{"formula": "CaPdSeO6", "sg": "#149", "case": "(11-20) face, 5.0 Å thick film", "xc": "r²SCAN", "EA [eV]": 5.96}
{"formula": "nickel metavanadate", "sg": "#38", "case": "(0 1 0) face, 10.7 Å thick film", "xc": "r²SCAN", "EA [eV]": 6.42}
{"formula": "InGaCl6", "case": "sheet", "xc": "GGA-PBEsol", "EA [eV]": 3.97}
{"formula": "Sn2PtS5Se", "case": "neutral vacancy on the tin sublattice (next to 5 S and 1 Se) in a sheet, cell size N_atoms = 27", "xc": "HSE", "EA [eV]": 5.44}
{"formula": "Al5P4Sb", "sg": "#82", "case": "(1 0 0) face, 4.4 Å thick film", "xc": "rev-vdW-DF2", "EA [eV]": 5.05}
{"formula": "Cs3TaO4", "sg": "#121", "case": "(1 0 0) face, 6.1 Å thick film", "xc": "HSE", "EA [eV]": 0.75}
{"formula": "CsCuF3", "sg": "#127", "case": "(1 0 1) face, 8.4 Å thick film", "xc": "HSE", "EA [eV]": 3.79}
{"formula": "ScGaN2", "sg": "Cm", "case": "(010) surface, 8.4 Å film", "xc": "SG4", "EA [eV]": 2.34}
{"formula": "FrTl2Cl3", "sg": "#139", "case": "(1 0 0) face, 9.4 Å thick film", "xc": "r2SCAN+SOC", "EA [eV]": 2.04}
{"formula": "HfSHBr", "case": "two-dimensional structure", "xc": "TASK", "remark": "doubtful", "EA [eV]": 3.79}
{"formula": "MgHfAs2", "sg": "#160", "case": "(11-20) face, 3.8 Å thick film", "xc": "r²SCAN", "EA [eV]": 4.38}
{"formula": "GaAlSe3", "sg": "C2/m", "case": "sheet, 2 layers", "xc": "GAM", "EA [eV]": 4.27}